First-principles data

Formula	Symmetry	Case	Theory	Remark	Result
cubic Pd6BBi2	No. 225	-	HSE06	-	density of states within about 0.2 eV of the Fermi level 0.330 states/eV per atom
Y4SnTe4	C2/m	-0.75% biaxial strain in the (100) plane	PBEsol	-	density of states within about 0.2 eV of the Fermi level 0.171 states/eV per atom; energy relative to the unstrained cell 0.935 meV/atom; mean in-plane stress, positive in tension -0.553 GPa
Ni2CoCuIn2	P3m1	-	TM	-	density of states within about 0.2 eV of the Fermi level 0.547 states/eV per atom; spin polarisation near the Fermi level -16.12 %; largest spin moment on one atom 1.106 μB
cubic TiIr	No. 221	external pressure of 4 GPa	r²SCAN+rVV10	-	density of states within about 0.2 eV of the Fermi level 1.676 states/eV per atom
Y5LiIn4	P4/mmm	+2.4% uniaxial strain along [100], other dimensions held	r2SCAN	-	density of states within about 0.2 eV of the Fermi level 0.675 states/eV per atom; energy relative to the unstrained cell 3.157 meV/atom; uniaxial stress, positive in tension 1.610 GPa
tetragonal Nb8Cu	No. 139	-	BLYP	-	density of states within about 0.2 eV of the Fermi level 1.059 states/eV per atom
AuSn4InSb4	P2	-1% uniaxial strain along [001]	rev-vdW-DF2	doubtful	density of states within about 0.2 eV of the Fermi level 0.485 states/eV per atom
tetragonal RuPt3Al4	No. 123	-	TM	-	density of states within about 0.2 eV of the Fermi level 0.267 states/eV per atom
rhombohedral SnSTe	No. 166	-	r²SCAN+rVV10	-	density of states within about 0.2 eV of the Fermi level 0.345 states/eV per atom
rhombohedral NiMoO3	No. 148	-	PBEsol	-	density of states within about 0.2 eV of the Fermi level 0.368 states/eV per atom; spin polarisation near the Fermi level 32.21 %; largest spin moment on one atom 1.089 μB
tetragonal Sc5FeAg4	No. 123	-	MS1	-	density of states within about 0.2 eV of the Fermi level 0.660 states/eV per atom
tetragonal BaCu2P2	No. 129	-	r²SCAN+D4	-	density of states within about 0.2 eV of the Fermi level 0.382 states/eV per atom
Ba2NbSnO6	P4/mmm	-	AM05	-	density of states within about 0.2 eV of the Fermi level 0.416 states/eV per atom
trigonal SrIr2O6	No. 162	+2.25% strain along the [0001] axis, no transverse cell relaxation	HSE06	-	density of states within about 0.2 eV of the Fermi level 0.105 states/eV per atom; spin polarisation near the Fermi level -100 %; largest spin moment on one atom 1.100 μB
Co2HfSi2	I4/mmm	+3% uniaxial strain along [110]	r2SCAN	-	density of states within about 0.2 eV of the Fermi level 0.518 states/eV per atom; energy relative to the unstrained cell 11.20 meV/atom; uniaxial stress, positive in tension 8.519 GPa
orthorhombic KNp2Te6	No. 71	+2% isotropic strain within the (001) plane	HSE06	-	density of states within about 0.2 eV of the Fermi level 0.313 states/eV per atom
Ga2Al3N3P2	R3m	-	vdW-DF-cx	-	density of states within about 0.2 eV of the Fermi level 0.082 states/eV per atom
Hf2Zr6ON	Fm-3m	-	TM	-	density of states within about 0.2 eV of the Fermi level 0.800 states/eV per atom
monoclinic MgLaPd	No. 12	external pressure of 2 GPa	AM05	-	density of states within about 0.2 eV of the Fermi level 0.829 states/eV per atom
tetragonal LuCuP2	No. 129	-	PBEsol	-	density of states within about 0.2 eV of the Fermi level 0.193 states/eV per atom
CrV2MoN4	P-3m1	+2% biaxial strain in the (0001) plane	r2SCAN	-	density of states within about 0.2 eV of the Fermi level 0.377 states/eV per atom; energy relative to the unstrained cell 15.48 meV/atom; mean in-plane stress, positive in tension 13.83 GPa
tetragonal LaNiGa3	No. 107	uniaxial strain ∥ [001]: +0.75%	PBEsol	-	density of states within about 0.2 eV of the Fermi level 0.501 states/eV per atom; energy relative to the unstrained cell 0.281 meV/atom; uniaxial stress, positive in tension 0.704 GPa
tetragonal NbRuMo6	No. 123	-	r2SCAN	-	density of states within about 0.2 eV of the Fermi level 0.832 states/eV per atom
Hg2ZnSe3	P-3m1	-	PBEsol	-	density of states within about 0.2 eV of the Fermi level 0.445 states/eV per atom